Task: estimate the TASK result for Zr2SnS2Se4 (P3m1) (+1.2% uniaxial strain along [11-20]).
Answer: calculated band gap 0.97 eV

Task: estimate the B3PW91 result for Ag1 Al1 Se2 (P3m1) (-1.5% biaxial strain in the (0001) plane).
Answer: calculated band gap 2.02 eV
As measured, unstrained Ag1 Al1 Se2 (chalcopyrite, I-42d) has a band gap of 2.55 eV.

Q: What does DFT-HSE06 give for Cl6 Pd1 Sr1 (R$\bar{3}$m)?
A: The calculated band gap is 1.93 eV.

Task: estimate the DD-RSH-CAM result for Bi1 Sb1 Se3 (P2$_1$/m).
Answer: calculated band gap 0.95 eV

Task: estimate the r2SCANh result for ordered Hg$_{0.4}$Cd$_{0.6}$S$_{0.4}$Te$_{0.6}$ (R3m).
Answer: calculated band gap 0.17 eV

Q: What does DD-PBE0 give for ordered CaHg$_{0.5}$Zn$_{0.5}$S$_2$ (R3m)?
A: The calculated band gap is 2.36 eV.

Task: estimate the DFT-HSE06 result for Cu1 Mg1 Ru1 Si1 (F$\bar{4}$3m).
Answer: calculated band gap 0.00 eV

Task: estimate the M05 result for Na2 O6 Te1 Ti1 (R3) (-2.4% biaxial strain in the (0001) plane).
Answer: calculated band gap 5.70 eV

Q: What does r2SCAN+rVV10 give for VPd7 (I4/mmm) (+1% uniaxial strain along [110])?
A: The calculated band gap is 0.00 eV.

Q: What does r2SCAN0 give for Bi1 Cd1 F6 Rb1 (P312)?
A: The calculated band gap is 7.02 eV.

Q: What does HISS give for Cd3 Ga1 In2 P3 Se3 (Cm)?
A: The calculated band gap is 1.87 eV.

Task: estimate the DFT-r2SCAN result for Ag2 Cu1 In1 (Pmm2) (remark: doubtful: it relaxed to a cell whose proportions differ from the given one's by over 8%).
Answer: calculated band gap 0.00 eV

Q: What does evGW0@r2SCAN give for KCaAs (P4/nmm)?
A: The calculated band gap is 2.57 eV.

Task: estimate the DFT-r2SCAN result for Cd1 P1 Sb1 (C2) (+0.5% uniaxial strain along [100]).
Answer: calculated band gap 0.51 eV

Task: estimate the DFT-r2SCAN result for Mg1 Pb2 S2 Se1 (P$\bar{3}$m1).
Answer: calculated band gap 0.63 eV

Task: estimate the DFT-HSE06 result for Al1 Ir1 S1 (Pmn2$_1$) (on the lattice of IrGaS).
Answer: calculated band gap 1.24 eV